Computed values

1. bare Ir(111), band of the C-C stretch of CH3 bonded to C (2 modes per cell) at the reacting site after the step ZnEt* → Zn* + Et* (earlier: ZnEt2 dissociates at its bond to Et), 1.0 nm² cell: r2SCAN+rVV10 (remark: noisy force constants; the product may have lower forms) Cartesian harmonic force constant k coupling the two atoms along their bond 18.9 eV/Å²